Within HISS, a regular Si-Si bond with added NH near the interface of nitrided SiO2 on Si(001) (1.2 Å into the Si from interface 1) (remark: one site in one model; a lower structure may be missing; not checked against measurements) is found to have a binding energy of NH at the defect relative to a free NH radical (positive if bound), same charge 0 before and after of 5.06 eV, a binding energy (positive if bound) relative to a free NH radical (Fermi level at the VBM of Si) of 5.06 eV, a binding energy (positive if bound) relative to a free NH radical (Fermi level at mid-gap of Si) of 5.06 eV and a binding energy (positive if bound) relative to a free NH radical (Fermi level at the CBM of Si) of 5.06 eV.

Within r2SCAN, an O vacancy with added NH near the interface of amorphous SiO2 on amorphous InGaZnO4 (model 2) (1.7 Å into the amorphous SiO2 from interface 1) (remark: one site in one model; a nearby site is lower; a lower state of another sort isn't counted; includes a wider rearrangement of the stack; not checked against measurements) is found to have a binding energy of NH at the defect relative to a free NH radical (positive if bound), same charge +1 before and after of 5.35 eV.

an O vacancy with extra NH, near the a-HfO2/a-In2O3 interface (2.4 Å into the amorphous In2O3 from interface 1) was studied in r2SCAN (remark: one site in one model; a lower structure may be missing; the passivant doesn't stay bonded at the defect; includes a wider rearrangement of the stack; not checked against measurements), where its BE w.r.t. free NH radical (EF at amorphous In2O3 VB maximum, positive = bound) equals 3.14 eV and its energy required to remove the bound NH as a free radical with the electron chemical potential at mid-gap of amorphous In2O3 equals 2.01 eV.

Within HSE06, an O vacancy with extra NH, near the a-Al2O3/a-InGaZn4O7 interface (0.1 Å into the amorphous Al2O3 from interface 1) (remark: one site in one model; a nearby site is lower; a lower state of another sort isn't counted; a lower structure may be missing; includes a wider rearrangement of the stack; not checked against measurements) is found to have a binding energy of NH at the defect relative to a free NH radical (positive if bound), same charge +2 before and after of 2.81 eV, a BE w.r.t. free NH radical (EF at amorphous InGaZn4O7 VB maximum, positive = bound) of 2.81 eV and an energy required to remove the bound NH as a free radical with the electron chemical potential at mid-gap of amorphous InGaZn4O7 of 2.81 eV.

an O vacancy with extra NH, near the a-HfO2/a-In3GaZn2O8 interface (0.5 Å into the amorphous In3GaZn2O8 from interface 1) was studied in HSE06 (remark: one site in one model; not checked against measurements), where its binding energy of NH at the defect relative to a free NH radical (positive if bound), same charge 0 before and after equals 4.55 eV and its Eb(NH) (free-radical reference, EF = E_CBM of a-In3GaZn2O8, positive if bound) equals 4.55 eV.

an O vacancy with extra NH, near the a-HfO2/a-InGaZn4O7 interface (0.6 Å into the amorphous InGaZn4O7 from interface 1) was studied in HSE06 (remark: one site in one model; a nearby site is lower; a lower state of another sort isn't counted; includes a wider rearrangement of the stack; a lower structure may be missing; not checked against measurements), where its Eb(NH) (free-radical reference, EF = E_CBM of a-InGaZn4O7, positive if bound) equals 4.34 eV.

an O vacancy with extra NH, near the a-Al2O3/a-InGaZnO4 interface (2.4 Å into the amorphous InGaZnO4 from interface 1) was studied in r2SCAN (remark: one site in one model; a nearby site is lower; a lower state of another sort isn't counted; a lower structure may be missing; not checked against measurements), where its BE w.r.t. free NH radical (EF at amorphous InGaZnO4 VB maximum, positive = bound) equals 1.76 eV, its energy required to remove the bound NH as a free radical with the electron chemical potential at mid-gap of amorphous InGaZnO4 equals 3.14 eV and its Eb(NH) (free-radical reference, EF = E_CBM of a-InGaZnO4, positive if bound) equals 4.65 eV.